- Ba3P2Se8 in P21/c, no. 14, Br substitutional on Se, 4e position (0.12, 0.55, 0.15), grown under conditions most conducive to this defect: r²SCAN+rVV10 with HSE06 band edges formation energy with the Fermi level at midgap 1.47 eV
- Li6Ho(BO3)3 in P21/c, O vacancy, site 4e at 0.41 0.55 0.32: HSE06 hybrid DFT (remark: 4f levels left out) (-1/-2) charge transition level above the VBM 6.52 eV, (-1/-2) charge transition level below the CBM 0.07 eV
- diamond cubic Si in Fd-3m, Se on Si's site next to Te on Si's site: HSE06 hybrid DFT E_bind (EF at the VBM, > 0 is attractive) 0.18 eV, E_bind (EF at midgap, > 0 is attractive) 1.29 eV, E_bind (EF at the CBM, > 0 is attractive) 1.57 eV, E_bind (neutral defects, > 0 is attractive) 1.57 eV
- TiNb5C5 (20-1) in C2/m, no. 12, TiNb2C3 termination above Nb3C2: r2SCAN meta-GGA workfunction 3.74 eV
- Li2CaGeO4 in I-42m, no. 121, Li-site vacancy: r²SCAN with HSE06 band edges (remark: further charges may be stable) emission FWHM at 300 K for electron capture in charge state 0 0.71 eV
- Na2AuSb in Cmcm, no. 63, C substitutional on Sb: HSE06 hybrid DFT (remark: further charges may be stable) (+1/0) charge transition level above the VBM 0.15 eV, (+1/0) charge transition level below the CBM 0.51 eV
- CsAlF4 in P-62m, no. 189, neutral F-site vacancy, 6k position, fractional coordinates 0.16, 0.74, 0.5, F-rich chemical potentials: r2SCAN meta-GGA formation energy before relaxation 6.94 eV, Δμ_tot 1 μ_B
- hexagonal GaN, Sc–Ga defect pair (Sc(Ga)–Ga(i)): r2SCAN meta-GGA (remark: Sc_Ga–Ga_i(+3) has rearranged away from the named sites) E_bind (Sc(Ga)^0 + Ga(i)^+3 → (Sc(Ga)–Ga(i))^+3, > 0 is attractive) 1.39 eV